Formula  Symmetry  Theory  Result
orthorhombic ordered SrGa0.5Al1.5  Pmm2  r2SCAN meta-GGA  average Bader volume per Sr atom 21.5 Å^3; average Bader volume per Ga atom 38.4 Å^3; average Bader volume per Al atom 27.9 Å^3
tetragonal AuCo2Hf3  P4/mmm  r2SCAN meta-GGA  average Bader volume per Hf atom 14.4 Å^3; average Bader volume per Co atom 17.9 Å^3; average Bader volume per Au atom 23.7 Å^3
tetragonal ordered Mg0.2Cd0.8O  I4/mmm  r2SCAN meta-GGA  average Bader volume per Mg atom 5.3 Å^3; average Bader volume per Cd atom 13.6 Å^3; average Bader volume per O atom 12.9 Å^3
monoclinic Er2Si2O7  C2/m  r2SCAN meta-GGA  average Bader volume per Er atom 13.2 Å^3; average Bader volume per Si atom 2.7 Å^3; average Bader volume per O atom 15.4 Å^3
TlPbYBr6  P-31c  r²SCAN+rVV10  average Bader volume per Tl atom 33.2 Å^3; average Bader volume per Pb atom 25.4 Å^3; average Bader volume per Y atom 14.8 Å^3; average Bader volume per Br atom 41.7 Å^3
Cr2Pd5Pt5  C2/m  r2SCAN meta-GGA  average Bader volume per Cr atom 9.8 Å^3; average Bader volume per Pd atom 14.6 Å^3; average Bader volume per Pt atom 17.1 Å^3
hexagonal AgCuSr2P2  P-6m2  r2SCAN meta-GGA  average Bader volume per Sr atom 18.5 Å^3; average Bader volume per Cu atom 18.0 Å^3; average Bader volume per Ag atom 22.0 Å^3; average Bader volume per P atom 27.9 Å^3
Au3ZnSb2  I4/mmm  r2SCAN meta-GGA  average Bader volume per Au atom 24.3 Å^3; average Bader volume per Zn atom 14.5 Å^3; average Bader volume per Sb atom 21.9 Å^3
tetragonal ordered W0.75Mo0.25Cr  P4/mmm  r2SCAN meta-GGA  average Bader volume per W atom 16.7 Å^3; average Bader volume per Mo atom 15.7 Å^3; average Bader volume per Cr atom 10.9 Å^3
orthorhombic BiLa3As  Pnma  r²SCAN+rVV10  average Bader volume per La atom 27.5 Å^3; average Bader volume per Bi atom 45.2 Å^3; average Bader volume per As atom 33.6 Å^3
monoclinic Rb2Pt(H2O2)(CN)4  C2/c  r2SCAN meta-GGA  average Bader volume per Rb atom 28.5 Å^3; average Bader volume per Pt atom 19.1 Å^3; average Bader volume per C atom 11.0 Å^3; average Bader volume per O atom 16.1 Å^3; average Bader volume per N atom 23.1 Å^3; average Bader volume per H atom 1.8 Å^3
rhombohedral ScLa4  R-3m  r2SCAN meta-GGA  average Bader volume per La atom 36.5 Å^3; average Bader volume per Sc atom 30.4 Å^3
BaAgZnSb2  I-4m2  r²SCAN+rVV10  average Bader volume per Ba atom 28.3 Å^3; average Bader volume per Ag atom 22.3 Å^3; average Bader volume per Zn atom 17.6 Å^3; average Bader volume per Sb atom 33.5 Å^3
C10H10Br4MnN2  C2/c  r²SCAN+rVV10  average Bader volume per N atom 12.6 Å^3; average Bader volume per H atom 4.7 Å^3; average Bader volume per Mn atom 12.3 Å^3; average Bader volume per C atom 10.1 Å^3; average Bader volume per Br atom 36.4 Å^3
monoclinic CoCaSi2  P2_1/m  r2SCAN meta-GGA  average Bader volume per Ca atom 12.8 Å^3; average Bader volume per Co atom 15.1 Å^3; average Bader volume per Si atom 18.9 Å^3
tetragonal Nb11Al2K4O20F  I4/mmm  r2SCAN meta-GGA  average Bader volume per K atom 17.9 Å^3; average Bader volume per Al atom 3.6 Å^3; average Bader volume per Nb atom 11.8 Å^3; average Bader volume per O atom 13.4 Å^3; average Bader volume per F atom 13.3 Å^3
monoclinic InScZnTe3  P2_1/m  r²SCAN+rVV10  average Bader volume per Zn atom 15.4 Å^3; average Bader volume per Sc atom 11.9 Å^3; average Bader volume per In atom 30.7 Å^3; average Bader volume per Te atom 40.6 Å^3
monoclinic Zn2Au4Ag5  P2/m  r2SCAN meta-GGA  average Bader volume per Ag atom 17.3 Å^3; average Bader volume per Au atom 19.8 Å^3; average Bader volume per Zn atom 11.3 Å^3
LaNi3Au2  P6/mmm  r2SCAN meta-GGA  average Bader volume per La atom 20.5 Å^3; average Bader volume per Ni atom 14.1 Å^3; average Bader volume per Au atom 19.3 Å^3
Sc3Mg2Zr3  Immm  r2SCAN meta-GGA  average Bader volume per Sc atom 15.4 Å^3; average Bader volume per Mg atom 17.0 Å^3; average Bader volume per Zr atom 36.0 Å^3
Fr2AgInF6  Fm-3m  r2SCAN meta-GGA  average Bader volume per Fr atom 35.8 Å^3; average Bader volume per Ag atom 19.3 Å^3; average Bader volume per In atom 11.0 Å^3; average Bader volume per F atom 14.8 Å^3
tetragonal ZnCo4V3  P4/mmm  r2SCAN meta-GGA  average Bader volume per V atom 9.8 Å^3; average Bader volume per Co atom 13.4 Å^3; average Bader volume per Zn atom 11.7 Å^3
trigonal CoGe4  P3_121  r2SCAN meta-GGA  average Bader volume per Co atom 12.3 Å^3; average Bader volume per Ge atom 17.1 Å^3
monoclinic InMnCl6  C2  r²SCAN+U+rVV10  average Bader volume per Mn atom 9.4 Å^3; average Bader volume per In atom 13.5 Å^3; average Bader volume per Cl atom 29.1 Å^3
orthorhombic CoMg2Sc3  Cmmm  r2SCAN meta-GGA  average Bader volume per Sc atom 15.5 Å^3; average Bader volume per Mg atom 22.6 Å^3; average Bader volume per Co atom 33.0 Å^3
monoclinic Al4In2Y3  C2/m  r2SCAN meta-GGA  average Bader volume per Y atom 17.2 Å^3; average Bader volume per In atom 31.9 Å^3; average Bader volume per Al atom 21.3 Å^3
orthorhombic AlRu3Nb2  Cmmm  r2SCAN meta-GGA  average Bader volume per Nb atom 12.7 Å^3; average Bader volume per Ru atom 19.4 Å^3; average Bader volume per Al atom 6.1 Å^3
orthorhombic TaSc2BiO8  Cmmm  r2SCAN meta-GGA  average Bader volume per Bi atom 12.7 Å^3; average Bader volume per Sc atom 8.4 Å^3; average Bader volume per Ta atom 9.1 Å^3; average Bader volume per O atom 13.7 Å^3
Ba4PtO  Cmcm  r2SCAN meta-GGA  average Bader volume per Ba atom 50.6 Å^3; average Bader volume per Pt atom 47.1 Å^3; average Bader volume per O atom 20.7 Å^3
triclinic C7H18Br2N4OPdS  P-1  r²SCAN+rVV10  average Bader volume per Br atom 36.2 Å^3
triclinic Mn2YS4  P-1  r2SCAN meta-GGA  average Bader volume per Y atom 14.0 Å^3; average Bader volume per Mn atom 12.7 Å^3; average Bader volume per S atom 28.2 Å^3
LaPt3Al2  P6/mmm  r2SCAN meta-GGA  average Bader volume per La atom 20.9 Å^3; average Bader volume per Pt atom 25.2 Å^3; average Bader volume per Al atom 6.1 Å^3